Computed values

Q: What does LAK on r²SCAN geometries give for a Zn atom (bonded to 3 O and 1 H; to 4 O without the defect; 1.72 Å from the defect) at an O vacancy holding one H (charge +1; as H on metal; the missing O was bonded to 2 Ga and 2 Zn; nearest metals Zn at 1.7 Å, Ga at 1.7 Å, Ga at 2.3 Å, Zn at 2.6 Å and Zn at 3.6 Å) in amorphous InGaZnO₄ (remark: such values missed their lab check; a learned potential made the glass)?
A: The QCC C_Q for Zn-67 is 30.2 MHz.

Q: What does r2SCAN give for a Zn atom (bonded to 4 O; 2.61 Å from the defect) at interstitial H (charge +1; as a hydroxyl; nearest metals Zn at 2.6 Å, Zn at 2.6 Å, In at 2.6 Å, Zn at 2.8 Å and Zn at 2.8 Å) in amorphous indium gallium zinc oxide with an atomic ratio of In:Ga:Zn = 5:1:6 (remark: such values missed their lab check; a learned potential made the glass; includes a lasting rearrangement of the glass)?
A: The QCC C_Q for Zn-67 is -20.3 MHz and the EFG asymmetry parameter η is 0.48.

Task: estimate the LAK on r²SCAN geometries result for a Zn atom (bonded to 4 O; 3.78 Å from the defect) at an O vacancy holding one H (charge -1; as H on metal; the missing O was bonded to 1 Ga and 2 Zn; nearest metals Zn at 1.6 Å, Zn at 1.7 Å, Zn at 2.1 Å, Zn at 2.2 Å and Zn at 3.3 Å) in amorphous indium gallium zinc oxide with an atomic ratio of In:Ga:Zn = 1:1:4 (remark: such values missed their lab check; a learned potential made the glass; it may ionize in a larger cell; metals trap two of the electrons, and in HSE06 such forms are almost never as stable as charge +1; includes a lasting rearrangement of the glass).
Answer: QCC C_Q for Zn-67 -21.9 MHz

Q: What does r2SCAN give for a Zn atom (bonded to 3 O and 1 H; to 4 O without the defect; 1.75 Å from the defect) at an O vacancy holding one H (charge +1; as H on metal; the missing O was bonded to 2 Ga and 2 Zn; nearest metals Zn at 1.6 Å, Zn at 1.9 Å, Ga at 3.1 Å, Zn at 3.1 Å and Ga at 3.2 Å) in amorphous Ga-Zn-O with Ga:Zn = 1:1 (remark: such values missed their lab check; a learned potential made the glass; includes a lasting rearrangement of the glass)?
A: The QCC C_Q for Zn-67 is 8.4 MHz and the EFG asymmetry parameter η is 0.87.

Task: estimate the r2SCAN result for a Zn atom (bonded to 4 O; to 5 O without the defect; 2.58 Å from the defect) at an O vacancy holding two H (charge +2; as one H on metal and a hydroxyl; the missing O was bonded to 1 In and 3 Zn; nearest metals Zn at 2.0 Å, Zn at 2.0 Å, In at 2.1 Å, Zn at 2.4 Å and Zn at 3.6 Å) in amorphous indium gallium zinc oxide with an atomic ratio of In:Ga:Zn = 1:1:2 (remark: such values missed their lab check; a learned potential made the glass).
Answer: QCC C_Q for Zn-67 -26.0 MHz and EFG asymmetry parameter η 0.84

Task: estimate the LAK on r²SCAN geometries result for a Zn atom (bonded to 5 O; 3.12 Å from the defect) at an O vacancy holding two H (charge 0; as two H on metals; the missing O was bonded to 1 In and 3 Zn; nearest metals Zn at 1.9 Å, Zn at 2.1 Å, Zn at 2.2 Å, In at 2.3 Å and Zn at 3.0 Å) in amorphous In-Zn-O with In:Zn = 1:3 (remark: such values missed their lab check; a learned potential made the glass).
Answer: QCC C_Q for Zn-67 36.2 MHz

Task: estimate the r²SCAN with semicore states result for a Zn atom (bonded to 4 O at 1.95 to 2.10 Å) in amorphous indium gallium zinc oxide with an atomic ratio of In:Ga:Zn = 3:1:2 (defect-free, quenched sample 3) (remark: such values missed their lab check; a learned potential made the glass).
Answer: QCC C_Q for Zn-67 29.0 MHz